DFT results

compound; system; functional; remark; result
CH4 adsorbed on fluorinated rutile SnO2(110), with 4.7 terminal F and 4.7 bridging F per nm²; coverage 0.78 per nm², intact; rev-vdW-DF2//r2SCAN+rVV10; "not checked against measurements; depends on the slab's thickness"; adsorption energy, defined as E(adsorbate/surface) − E(surface) − E(free adsorbate) -0.13 eV
MoOCl4 on Ru(0001)-(1×1)-H with H in fcc hollow sites; molecularly adsorbed at 0.99 per nm²; r2SCAN+rVV10; not checked against measurements; adsorption energy, defined as E(adsorbate/surface) − E(surface) − E(free adsorbate) -1.02 eV
atomic F adsorbed on bare anatase TiO2(001); θ = 0.78 nm⁻²; HSE06-D3//r2SCAN+rVV10; "not checked against measurements; the real surface's reconstruction is left out; a bond of the surface opens"; "adsorption energy, defined as E(adsorbate/surface) − E(surface) − E(free adsorbate) -3.02 eV; E(adsorbate/surface) − E(surface) − ½E(F2) -2.25 eV"
SiF4* on m-HfO2(001) fluorinated with 7.6 bridging F per nm²; molecularly adsorbed at 0.95 per nm²; ωB97M-V//r2SCAN+rVV10; "not checked against measurements; one of several forms of this termination; the surface is metastable, as it has a lower form; at best metastable, as a reacted form is lower in r2SCAN+rVV10"; adsorption energy, defined as E(adsorbate/surface) − E(surface) − E(free adsorbate) -1.26 eV
pyridine adsorbed on Si0.5Ge0.5(100)-(2×1), with one Cl on each dimer atom; molecularly adsorbed at 0.82 per nm²; HSE06-D3//r2SCAN+rVV10; "not checked against measurements; one random arrangement of the alloy; a bond of the surface opens"; adsorption energy, defined as E(adsorbate/surface) − E(surface) − E(free adsorbate) -0.58 eV
atomic H adsorbed on 4H-SiC(0001), with one H on each top Si atom; θ = 1.02 nm⁻²; HSE06-D3//r2SCAN+rVV10; "not checked against measurements; at best metastable, as a reacted form is lower in r2SCAN+rVV10; a bond of the surface opens"; "adsorption energy, defined as E(adsorbate/surface) − E(surface) − E(free adsorbate) 0.05 eV; E(adsorbate/surface) − E(surface) − ½E(H2) 2.31 eV"
SiF4 on the siloxane-terminated α-quartz SiO2(0001) surface; molecularly adsorbed at 0.70 per nm²; r2SCAN+rVV10; not checked against measurements; adsorption energy, defined as E(adsorbate/surface) − E(surface) − E(free adsorbate) -0.28 eV
adsorption structure of SiHCl3 on bare, non-hydroxylated α-Al2O3(0001); molecularly adsorbed at 0.73 per nm²; RPBE-D3//r2SCAN+rVV10; "not checked against measurements; at best metastable, as a reacted form is lower in r2SCAN+rVV10; a bond of the surface opens"; adsorption energy, defined as E(adsorbate/surface) − E(surface) − E(free adsorbate) -1.25 eV
atomic O adsorbed on Ge(111), with one Cl on each top Ge atom; coverage 0.80 per nm²; HSE06-D3//r2SCAN+rVV10; "not checked against measurements; a bond of the surface opens"; "adsorption energy, defined as E(adsorbate/surface) − E(surface) − E(free adsorbate) -4.08 eV; E(adsorbate/surface) − E(surface) − ½E(O2) -1.37 eV"
MoI4 adsorbed on tetragonal MoSi2(110) with mixed Mo/Si termination; -; rev-vdW-DF2; this method missed its lab check; "energy of adsorption (negative = exothermic) -6.08 eV; formation energy (reference species: Mo(s), HI(g), H2(g)) -7.02 eV"
AlClF2 adsorbed on Al-terminated Al3Ti(110); -; RPBE//rev-vdW-DF2; the same calculation in rev-vdW-DF2 missed its lab check; "energy of adsorption (negative = exothermic) -1.52 eV; formation energy ΔEf with respect to solid aluminum and gaseous HCl, HF and H2 -4.83 eV"
EtCOOH adsorbed on β-Si3N4(0001) with 6.0 F and 6.0 NH per nm²; molecularly adsorbed at 0.67 per nm²; HSE06-D3//r2SCAN+rVV10; not checked against measurements; adsorption energy, defined as E(adsorbate/surface) − E(surface) − E(free adsorbate) -0.72 eV
N2 adsorbed on the fluorinated m-ZrO2(-111) surface with a surface F density of 18.0 nm⁻²; molecularly adsorbed at 0.75 per nm²; r2SCAN+rVV10; "not checked against measurements; the surface is metastable, as it has a lower form"; adsorption energy, defined as E(adsorbate/surface) − E(surface) − E(free adsorbate) -0.23 eV
adsorbed cyclo-CH2CH2CH2CHCH on the (111) surface of molybdenum; -; optB88-vdW//rev-vdW-DF2; the same calculation in rev-vdW-DF2 missed its lab check; "energy of adsorption (negative = exothermic) -1.64 eV; ΔE_form (ref. CH4(g) and H2(g)) 3.16 eV"
AlCl3 adsorbed on Si(100)-(2×1), with one NH2 and one H on each dimer, and every NH2 on the same side of the row; coverage 0.85 per nm², intact; RPA@PBEsol//r2SCAN+rVV10; "not checked against measurements; counts from the monomer, though the vapour can be largely dimers"; adsorption energy, defined as E(adsorbate/surface) − E(surface) − E(free adsorbate) -1.96 eV
SiMe3(OH) adsorbed on Ir(111), with a quarter layer of O in fcc hollows (2×2); molecularly adsorbed at 0.98 per nm²; r2SCAN+rVV10; not checked against measurements; adsorption energy, defined as E(adsorbate/surface) − E(surface) − E(free adsorbate) -1.23 eV